First-principles data

- rock-salt TiC in Fm-3m, +2% uniaxial strain along [111], other dimensions held: HISS (remark: without LO-TO splitting) highest zone-center phonon 515 cm⁻¹
- AgSSeY in R3m, No. 160, using the NaYSSe cell parameters: HSE06 hybrid DFT mean distance to the nearest neighbour 2.835 Å, mean distance from the Ag site to its 6 nearest neighbours 2.963 Å
- Ga2GeS in R-3m: DFT-LDA (remark: without LO-TO splitting) highest zone-center phonon 175 cm⁻¹
- Sc2InAlN4 in Pm, +2% uniaxial strain along [010], other dimensions held: r2SCAN meta-GGA (remark: without LO-TO splitting) highest zone-center phonon 659 cm⁻¹
- CGeSi10 in P3m1, No. 156, under biaxial strain of -3% in the (0001) plane, other dimensions fixed: GGA-PBEsol (remark: without LO-TO splitting) highest zone-center phonon 732 cm⁻¹
- Ag2PbS2Se2Zr in C2, No. 5: r2SCAN meta-GGA transverse speed of sound in a polycrystal 1.027 km/s, elastic Debye temperature 116.3 K
- Pt3Ta2 in I4/mmm, No. 139: PET-OMat-S (machine-learned potential) lowest optical phonon at the zone centre (negative if imaginary) 61.14 cm⁻¹
- Ir2Cu2Pd in R-3m: PET-OMat-S (machine-learned potential) formation energy 0.0 eV per atom
- GaInS2Se in Cm, No. 8, under biaxial strain of +2.25% in the (001) plane, other dimensions fixed: MACE-MPA-0 (machine-learned potential) (remark: without LO-TO splitting) highest zone-center phonon 304 cm⁻¹
- Ba3MoO6 in C2/m, No. 12: r2SCAN meta-GGA shortest distance from O to its first shell of neighbours 1.930 Å, longest distance from O to its first shell of neighbours 1.932 Å
- Ga6LaSi in P4/mmm, No. 123: HSE06 hybrid DFT volume 20 Å³ per atom
- CuGaTe4Zn2 in I-42m, No. 121, +0.8% isotropic strain within the (100) plane: MACE-MPA-0 (machine-learned potential) (remark: without LO-TO splitting) highest zone-center phonon 184 cm⁻¹
- Cd4MgTe5 in I-4m2, No. 119: r2SCAN meta-GGA (remark: without LO-TO splitting) highest zone-center phonon 267 cm⁻¹
- Br2ClIK4 in I-4, No. 82, +1.5% isotropic strain within the (001) plane: GW (G0W0 from r²SCAN) computed smallest direct gap 6.829 eV
- CaMgW2O8 in I-4: DFT-LDA (remark: doubtful) hole mass (harmonic mean over directions) 1.868 m_e
- CdI6Pb2 in P-31m, No. 162, -0.75% isotropic strain within the (0001) plane: HSE06+D3 strain normal to the (0001) plane 0.620 %